We ran LAK on r2SCAN geometries on heavily doped BP (F-43m) with 1.56% substitution of P by S ([S] = 6.7×10²⁰ cm⁻³) (neutral dopants on a regular lattice, r2SCAN cell of the dopant-free crystal, SOC off) (remark: not checked against measurements) and found that its Fermi level relative to the conduction band minimum in the rigid-band model of the undoped host with the same number of electrons is 0.188 eV and its DOS at the Fermi level in the rigid-band approximation (undoped host, same electron density) is 5.4e+21 per eV per cm³. We ran TASK on r2SCAN geometries on α-phase Ga2O3 (space group R-3c) with 3.12% of the Ga atoms replaced by Hf (1.3×10²¹ cm⁻³) (neutral dopants on a regular lattice, r2SCAN cell of the dopant-free crystal, SOC off) (remark: not checked against measurements) and found that its Fermi level relative to the conduction band minimum in the rigid-band model of the undoped host with the same number of electrons is 1.208 eV and its DOS at the Fermi level in the rigid-band approximation (undoped host, same electron density) is 2e+21 per eV per cm³. We ran DFT-r2SCAN on heavily doped GaP (F-43m) with 3.12% substitution of P by Se ([Se] = 7.7×10²⁰ cm⁻³) (neutral dopants on a regular lattice, r2SCAN cell of the dopant-free crystal, SOC off) (remark: not checked against measurements) and found that its Fermi level relative to the conduction band minimum in the rigid-band model of the undoped host with the same number of electrons is 0.215 eV and its DOS at the Fermi level in the rigid-band approximation (undoped host, same electron density) is 6.6e+21 per eV per cm³. We ran TASK on r2SCAN geometries on heavily doped BAs (F-43m) with 1.56% substitution of B by Si ([Si] = 5.7×10²⁰ cm⁻³) (neutral dopants on a regular lattice, r2SCAN cell of the dopant-free crystal, SOC off) (remark: not checked against measurements) and found that its E_F − E_C (undoped host with the same number of electrons in jellium) is 0.205 eV. We ran LAK on r2SCAN geometries on ZnTe (F-43m) with 6.25% of the Zn atoms replaced by Al (1.1×10²¹ cm⁻³) (ordered doping with neutral centers, lattice parameters constrained to undoped r2SCAN+rVV10 values, excluding spin-orbit coupling) (remark: not checked against measurements) and found that its Fermi level relative to the conduction band minimum in the rigid-band model of the undoped host with the same number of electrons is 0.572 eV and its DOS at the Fermi level in the rigid-band approximation (undoped host, same electron density) is 8.3e+21 per eV per cm³. We ran DFT-r2SCAN on Si3Ge:Sb (P-4m2, [Sb] = 1.9×10²⁰ cm⁻³, 0.521% of Si sites) (ordered alloy, charge-neutral dopants repeated periodically, Si_2Ge_2-coordinated site, cell at the pristine-host r2SCAN lattice, site symmetry mm2 (C2v), spin-orbit omitted) (remark: not checked against measurements; another form is close in energy, and other methods may prefer it; the sampled k-points may miss some valleys) and found that its E_F − E_C (undoped host with the same number of electrons in jellium) is 0.225 eV. We ran LAK on r2SCAN geometries on BAs (F-43m) with 3.12% of the B atoms replaced by Ge (1.1×10²¹ cm⁻³) (neutral dopants on a regular lattice, r2SCAN cell of the dopant-free crystal, SOC off) (remark: not checked against measurements) and found that its Fermi level relative to the conduction band minimum in the rigid-band model of the undoped host with the same number of electrons is 0.292 eV and its DOS at the Fermi level in the rigid-band approximation (undoped host, same electron density) is 6.6e+21 per eV per cm³. We ran HSE06 on r2SCAN geometries on heavily doped AlP (F-43m) with 3.12% substitution of P by S ([S] = 7.6×10²⁰ cm⁻³) (neutral dopants on a regular lattice, r2SCAN cell of the dopant-free crystal, SOC off) (remark: not checked against measurements) and found that its E_F − E_C (undoped host with the same number of electrons in jellium) is 0.369 eV.